DFT results

Mo3Ge2Si4 (space group #69) by DFT-r2SCAN → volumetric mass density 7.23 g/cm^3, decomposition energy (negative if stable) 43 meV per atom, cohesive energy Ec 5.14 eV/atom, D(EF) 0.07 per eV per atom
LaNiRhGa2 (space group #129) by DFT-r2SCAN → volumetric mass density 8.14 g/cm^3, decomposition energy (negative if stable) -8 meV per atom, cohesive energy Ec 4.69 eV/atom, D(EF) 0.47 per eV per atom
Ba2Y2Si2O9 (space group P21/c) by DFT-r2SCAN → volumetric mass density 4.70 g/cm^3, decomposition energy (negative if stable) 33 meV per atom, cohesive energy Ec 6.57 eV/atom
SrIn2S4 (space group #66) by DFT-r2SCAN → volumetric mass density 4.02 g/cm^3, decomposition energy (negative if stable) 16 meV per atom, cohesive energy Ec 3.91 eV/atom
YNb3O6 (space group #36) by DFT-r2SCAN → volumetric mass density 5.99 g/cm^3, cohesive energy Ec 7.02 eV/atom
B2SO6 (space group #14) by r²SCAN+rVV10 → volumetric mass density 2.56 g/cm^3, cohesive energy Ec 5.61 eV/atom
Ba2YAlO5 (space group #11) by DFT-r2SCAN → volumetric mass density 5.41 g/cm^3, decomposition energy (negative if stable) -5 meV per atom, cohesive energy Ec 6.24 eV/atom
Co2Ni2Cu (space group #160) by DFT-r2SCAN → volumetric mass density 9.19 g/cm^3, cohesive energy Ec 4.48 eV/atom, D(EF) 0.917 per eV per atom